First-principles data

1. TiN(111), with a full layer of NH in the places of the next N, Si atom (in SiH3; bonded to 3 H, and to N of the surface) of the adsorbed product of the step N-H* + SiH3(NiPr2) → N-SiH3* + HNiPr2, coverage 1.08 per nm²: r²SCAN on r²SCAN+rVV10 geometries (remark: an idealized termination; the product may have lower forms) ground-state Bader charge of Si 2.73 e
2. uncovered (110) face of molybdenum, Si atom (bonded to 3 O and C) of intact adsorbed SiPh(OMe)3, coverage 0.65 × 10¹⁴ cm⁻²: r²SCAN on r²SCAN+rVV10 geometries ground-state Bader charge of Si 3.07 e, Bader atomic charge q(Si) in the core-hole final state, hole charge counted 2.83 e, number of electrons gained by the adsorbate on core-hole formation from Bader analysis, which overestimates the charge transfer 0.69
3. unpassivated silicon (100) in the p(2×2) tilted-dimer structure, surface Si atom (bonded to 3 Si, and to N of the adsorbate; 0.3 Å below the adsorbate-free surface's top heavy atom; one of 2 alike) beside the adsorbed product of the step Ti(NMe2)4 → Ti(NMe2)3* + NMe2*, coverage 0.85 × 10¹⁴ cm⁻²: r²SCAN on r²SCAN+rVV10 geometries (remark: the product may have lower forms) ground-state Bader charge of Si 0.79 e, Bader atomic charge q(Si) in the core-hole final state, hole charge counted -0.27 e, highest minus lowest initial-state Si 2p3/2 core-level shift (CLS) among like atoms 0.27 eV
4. bare CoSi2(111), ending in a Si-Co-Si trilayer, surface Si atom (bonded to 4 Co and 3 Si, and to Mo of the adsorbate; 1.5 Å below the adsorbate-free surface's top heavy atom) beside reacted MoOCl4 (split into Cl2MoO (on Co and Si), Cl (on Si) and Cl (on Co and Si)), coverage 0.91 per nm²: r²SCAN on r²SCAN+rVV10 geometries (remark: other products may be lower) ground-state Bader charge of Si 0.43 e, Bader atomic charge q(Si) in the core-hole final state, hole charge counted -0.51 e
5. amorphous SiO2 slab with 2.1 –OSiMe3/nm² and 2.1 OH/nm² on its surface, surface Si atom (bonded to O and 2 C, and to O of the adsorbate; 1.5 Å below the adsorbate-free surface's top heavy atom) beside reacted acetone (turned into C4H9O (with CH3 from the slab, on Si)), coverage 0.69 × 10¹⁴ cm⁻²: r²SCAN on r²SCAN+rVV10 geometries (remark: one small patch, and a learned potential made the glass; the surface is metastable, as it has a lower form; other products may be lower) ground-state Bader charge of Si 3.01 e, Bader atomic charge q(Si) in the core-hole final state, hole charge counted 2.63 e
6. amorphous layers of HfO2 and SiO2 between TiN(001) contacts with 1.7 × 10¹⁴ cm⁻² of additional oxygen, Si atom (bonded to 3 O at 1.61 to 1.67 Å and 1 Si at 2.41 Å; 1.5 Å from the defect's centre; 4.2 Å into the amorphous SiO2 from the electrode's outer plane) at an O vacancy (4.1 Å into the amorphous SiO2 from the electrode's outer plane) in a stack: r²SCAN (remark: one small model of the interface; the stack has a lower, rebuilt form) ground-state Bader charge of Si 2.54 e, number of screening electrons drawn onto the core-hole atom in states within roughly 1 eV of the Fermi energy 0.06
7. OH-terminated amorphous HfO2 (6.7 OH nm⁻²), Si atom (bonded to 3 H and Cl, and to O of the surface) of intact adsorbed SiH3Cl, coverage 0.84 × 10¹⁴ cm⁻²: r²SCAN on r²SCAN+rVV10 geometries (remark: one small patch, and a learned potential made the glass; at best metastable, as a reacted form is lower) ground-state Bader charge of Si 2.77 e, Bader atomic charge q(Si) in the core-hole final state, hole charge counted 1.99 e, number of electrons gained by the adsorbate on core-hole formation from Bader analysis, which overestimates the charge transfer 0.35
8. NH2/NH-terminated β-Si3N4(0001) with 6.0 NH2 nm⁻² and 6.0 NH nm⁻², Si atom (in Cl4H3N2Si2; bonded to 3 Cl and Si) of the adsorbed product of the step N-Si(SiCl3)Cl2* + N2H4 → N-Si(SiCl3)Cl(NHNH2)* + HCl (earlier: Si2Cl6 binds at N-H and loses Cl as HCl; SiCl3 = trichlorosilyl), coverage 0.67 × 10¹⁴ cm⁻²: r²SCAN on r²SCAN+rVV10 geometries (remark: the product may have lower forms) ground-state Bader charge of Si 1.74 e, Bader atomic charge q(Si) in the core-hole final state, hole charge counted 1.31 e, number of electrons gained by the adsorbate on core-hole formation from Bader analysis, which overestimates the charge transfer 0.13
9. hydroxylated wurtzite-phase ZnO(10-10) carrying 3.0 terminal and 3.0 bridging OH with 3.0 co-adsorbed H2O per nm², Si atom (in Cl5Si2; bonded to 3 Cl and Si) of the adsorbed product of the step O-H* + Si2Cl6 → O-Si(SiCl3)Cl2* + HCl (SiCl3 = trichlorosilyl), coverage 0.75 × 10¹⁴ cm⁻²: r²SCAN on r²SCAN+rVV10 geometries (remark: the product may have lower forms) ground-state Bader charge of Si 1.99 e, Bader atomic charge q(Si) in the core-hole final state, hole charge counted 1.34 e, number of electrons gained by the adsorbate on core-hole formation from Bader analysis, which overestimates the charge transfer 0.12
10. AlN(10-10) with one NH2 on each surface Al atom and one H on each surface N atom, Si atom (in C4H13N2Si; bonded to H and 2 N, and to N of the surface) of the adsorbed product of the step N-H* + SiH(NMe2)3 → N-SiH(NMe2)2* + HNMe2, coverage 1.08 × 10¹⁴ cm⁻²: r²SCAN on r²SCAN+rVV10 geometries (remark: the product may have lower forms) ground-state Bader charge of Si 2.98 e, Bader atomic charge q(Si) in the core-hole final state, hole charge counted 2.76 e, number of electrons gained by the adsorbate on core-hole formation from Bader analysis, which overestimates the charge transfer 0.32
11. monoclinic ZrO2 (P21/c), titanium replacing zirconium neighboring silicon replacing zirconium, charge 0, atom: Si with 4 O at 1.64 to 1.71 Å and 1 Ti at 2.87 Å, part of the defect: r²SCAN ground-state Bader charge of Si 3.15 e
12. 4H-SiC (P63mc), titanium replacing silicon neighboring oxygen replacing carbon, polytype 4H, defect charge +2, positions: C (4-fold Si coordination, 1.88-1.90 Å) and Si (4-fold C coordination, 1.88-1.89 Å): r²SCAN ⟨q_Bader⟩ over 3 Si atoms at 2.4 Å from the defect centre 2.76 e, Bader partial charge q on one carbon atom lying 2.5 Å from the defect center -2.46 e, ⟨q_Bader⟩ over 2 C atoms at 2.6 Å from the defect centre -2.44 e, Bader partial charge q on one carbon atom lying 2.9 Å from the defect center -2.71 e, ⟨q_Bader⟩ over 2 C atoms at 3.1 Å from the defect centre -2.72 e, ⟨q_Bader⟩ over 2 C atoms at 3.2 Å from the defect centre -2.73 e
13. non-crystalline Si2N2O with 1.7 NH2, 3.4 OH and 3.4 NH terminations per nm², surface Si atom (bonded to 2 O and N, and to O of the adsorbate; 1.7 Å below the adsorbate-free surface's top heavy atom) beside reacted O3 (split into O2 (on Si) and H2NO (with NH2 from the slab, with no bond to the surface)), coverage 0.85 × 10¹⁴ cm⁻²: r²SCAN on r²SCAN+rVV10 geometries (remark: one small patch, and a learned potential made the glass; the surface is metastable, as it has a lower form; other products may be lower) ground-state Bader charge of Si 3.18 e, Bader atomic charge q(Si) in the core-hole final state, hole charge counted 3.34 e
14. B3 AlAs, silicon replacing aluminum neighboring beryllium replacing aluminum, charge 0, atom: Si with 4 As at 2.38 to 2.41 Å, part of the defect: r²SCAN ground-state Bader charge of Si 1.20 e
15. tetragonal HfSiO4 (I41/amd), silicon on the hafnium site neighboring nitrogen replacing oxygen, charge -1, atom: Si with 1 N at 1.71 Å, 4 O at 1.74 to 2.06 Å and 1 Si at 2.61 Å, part of the defect: r²SCAN ground-state Bader charge of Si 3.14 e, Bader charge difference Δq of Si (defective minus pristine crystal) -0.05 e
16. bare Si0.5Ge0.5(100), with buckled dimers (p(2×2)), surface Si atom (bonded to Si and 2 Ge, and to As of the adsorbate; 0.7 Å below the adsorbate-free surface's top heavy atom) beside intact adsorbed AsH3, coverage 0.82 per nm²: r²SCAN on r²SCAN+rVV10 geometries (remark: one random arrangement of the alloy; at best metastable, as a reacted form is lower) ground-state Bader charge of Si 0.20 e, Bader atomic charge q(Si) in the core-hole final state, hole charge counted -0.58 e
17. clean rutile-TiO2(110) slab, Si atom (in Cl3Si; bonded to 3 Cl, and to O of the surface) of the adsorbed product of the step Si2Cl6 → SiCl3* + SiCl3* (SiCl3 = trichlorosilyl), coverage 0.87 × 10¹⁴ cm⁻²: r²SCAN on r²SCAN+rVV10 geometries (remark: the product may have lower forms) ground-state Bader charge of Si 2.98 e, Bader atomic charge q(Si) in the core-hole final state, hole charge counted 2.61 e, number of electrons gained by the adsorbate on core-hole formation from Bader analysis, which overestimates the charge transfer 0.32
18. pristine C54 TiSi2(001), surface Si atom (bonded to 2 Si and 3 Ti, and to O of the adsorbate; level with the adsorbate-free surface's top heavy atom) beside intact adsorbed HCHO, coverage 0.64 × 10¹⁴ cm⁻²: r²SCAN on r²SCAN+rVV10 geometries (remark: the thin slab distorts; the surface is metastable, as it has a lower form) ground-state Bader charge of Si 0.18 e, Bader atomic charge q(Si) in the core-hole final state, hole charge counted -0.37 e
19. cubic RhAl (Pm-3m), silicon replacing rhodium: r²SCAN Bader charge on Si -1.29 e, atomic magnetic moment of silicon 0 Bohr magnetons, relaxation volume ΔV_rel 3.5 Å3, shortest silicon-aluminum distance 2.61 Å, shortest silicon-rhodium distance 2.96 Å
20. corundum (Al2O3), silicon replacing aluminum neighboring lanthanum replacing aluminum, charge +1, atom: Si with 6 O at 1.81 to 1.84 Å, part of the defect: r²SCAN ground-state Bader charge of Si 3.21 e
21. bare, unpassivated NiSi(010) (space group No. 62, Pnma setting, b shortest), surface Si atom (bonded to 4 Ni and Si, and to Br of the adsorbate; 0.1 Å above the adsorbate-free surface's top heavy atom; one of 2 alike) beside reacted TiBr4 (split into Br3Ti (on Ni and Si) and Br (on Si)), coverage 0.89 × 10¹⁴ cm⁻²: r²SCAN on r²SCAN+rVV10 geometries (remark: the thin slab distorts; the surface is metastable, as it has a lower form; other products may be lower) ground-state Bader charge of Si 0.78 e, Bader atomic charge q(Si) in the core-hole final state, hole charge counted -0.07 e, highest minus lowest initial-state Si 2p3/2 core-level shift (CLS) among like atoms 0.09 eV
22. Si-for-Zr substitution in amorphous Zr41Si11N48, average over sites: r²SCAN (remark: a learned potential made the glass) Bader charge of Si 2.90 e, Bader volume of Si 4.5 Å3, local moment on the Si atom 0 Bohr magnetons, shortest interatomic distance from Si 1.75 Å
23. clean GaN(10-10), Si atom (in C6H16NSi; bonded to 2 H and N, and to N of the surface) of reacted SiH3(NiPr2) (split into C6H16NSi (on Ga and N) and H (on Ga)), coverage 1.01 × 10¹⁴ cm⁻²: r²SCAN on r²SCAN+rVV10 geometries (remark: other products may be lower) ground-state Bader charge of Si 2.81 e, Bader atomic charge q(Si) in the core-hole final state, hole charge counted 2.27 e, number of electrons gained by the adsorbate on core-hole formation from Bader analysis, which overestimates the charge transfer 0.44
24. Ir(111) slab with a p(2×2) array of O adatoms in threefold fcc positions (¼ monolayer), Si atom (bonded to 2 C and 2 Cl) of intact adsorbed SiMe2Cl2, coverage 0.98 × 10¹⁴ cm⁻²: r²SCAN on r²SCAN+rVV10 geometries (remark: at best metastable, as a reacted form is lower) ground-state Bader charge of Si 2.79 e, Bader atomic charge q(Si) in the core-hole final state, hole charge counted 1.85 e, number of electrons gained by the adsorbate on core-hole formation from Bader analysis, which overestimates the charge transfer 0.45
25. clean InAs(110), Si atom (in SiH3; bonded to 3 H, and to As of the surface) of the adsorbed product of the step SiH3(NiPr2) → SiH3* + NiPr2*, coverage 0.64 × 10¹⁴ cm⁻²: r²SCAN on r²SCAN+rVV10 geometries (remark: the product may have lower forms) ground-state Bader charge of Si 2.31 e, Bader atomic charge q(Si) in the core-hole final state, hole charge counted 1.18 e, number of electrons gained by the adsorbate on core-hole formation from Bader analysis, which overestimates the charge transfer 0.89
26. unpassivated germanium (100) in the p(2×2) tilted-dimer structure, Si atom (bonded to H and 3 C) of intact adsorbed SiHMe3, coverage 0.78 × 10¹⁴ cm⁻²: r²SCAN on r²SCAN+rVV10 geometries ground-state Bader charge of Si 2.73 e, Bader atomic charge q(Si) in the core-hole final state, hole charge counted 1.66 e, number of electrons gained by the adsorbate on core-hole formation from Bader analysis, which overestimates the charge transfer 0.27